{"compound": "SnSrSe3", "space_group": "No. 62", "method": "MACE-MPA-0 (machine-learned potential)", "volume [Å³/atom]": 28.0}